Computed values

HSEsol run on tetragonal Rb2InBr5 in I4mm finished: calculated least direct gap = 3.83 eV, density = 3.70 g/cm³, energy above competing phases = 31 meV/atom
HSEsol run on monoclinic CuCdBS3 in Cc finished: calculated band gap = 2.5 eV
DFT (PBE) run on trigonal NaIrSn3 in P3_121 finished: density = 7.86 g/cm³, cohesive energy = 3.74 eV/atom, states at Fermi level = 0.33 per eV per atom
r²SCAN+U run on orthorhombic BaNiSiO4 in Pna2_1 finished: volume = 14 Å³/atom
r²SCAN+U run on tetragonal Sr2FeO2(BO3) in P-42_1m finished: largest atomic moment = 3.79 μB, magnetisation = 0.00 T, lead of parallel spins over the best other order = -187 meV per magnetic atom
r2SCAN meta-GGA run on cubic U3Ni6Si2 in Im-3m finished: density = 11.71 g/cm³, energy above competing phases = 41 meV/atom, cohesive energy = 5.32 eV/atom, states at Fermi level = 1.08 per eV per atom
r2SCAN meta-GGA run on tetragonal Mn3FeH in P4/mmm finished: volume = 11 Å³/atom
r²SCAN+rVV10 run on LiAgIn2S4 in Pc finished: calculated band gap = 1.8 eV